Computed values

We ran r2SCAN+rVV10 on interstitial Ag in rhombohedral Bi2Te3 [R-3m] and found that its Q_Bader(Ag), q = +1 is 0.20 e.
When an F atom (bonded to Ge of the surface; 0.1 Å above the adsorbate-free surface's top heavy atom) of reacted ClF3 (split into ClF (on H) and 2 × F (on Ge)) on H–Ge(100)(2×1) with one Ge–H bond per dimer atom (coverage 0.78 per nm²) is calculated with r2SCAN ΔSCF on r2SCAN+rVV10 geometries (remark: other products may be lower), the binding energy Eb of the fluorine 1s level with respect to the vacuum level of the surface without adsorbates (calibrated to one measured line) is 688.67 eV.
We ran DD-PBE0 on HSE06 geometries on C_O-Sc_Hf in ordered Hf₀.₅Zr₀.₅O₂ [No. 7] (polar orthorhombic phase, Hf and Zr in alternate (001) planes, charge 0, spin 1/2, on the O site with 2 Hf and 1 Zr at a mean 2.11 Å, about C1 symmetry, nucleus: Sc with 6 O at 2.03 to 2.28 Å and 1 C at 2.26 Å, part of the defect, 2.26 Å from the atom with the most spin) (remark: this charge is never the stable one) and found that its site spin magnetisation (Voronoi-cell integration) is 0.008 electrons.
We ran LAK on r2SCAN+rVV10 geometries on arsenic-doped 2H-MoTe₂ (P63/mmc) at a doping level of 2.6×10²⁰ atoms/cm³ (1% Te-site substitution) (bulk layered crystal, periodic array of neutral dopants, at the undoped r2SCAN+rVV10 lattice, no spin-orbit coupling) (remark: not checked against measurements) and found that its K conduction valley energy referenced to the CBM in the undoped host is 0.171 eV, its shift on doping of the K conduction valley relative to the conduction band minimum is -0.011 eV, its energy of the K valence-band valley below the valence-band maximum in the undoped host is 0.025 eV and its doping-induced change in the energy separation between the valence band maximum and the valence valley at K is 0.049 eV.